When Ni5InS2 in I4/mmm, No. 139 is calculated with r2SCAN, the V/N is 14.9 A^3/atom. When Mo3NiGe3Si in R3, No. 146 is calculated with r2SCAN, the V/N is 14.5 A^3/atom.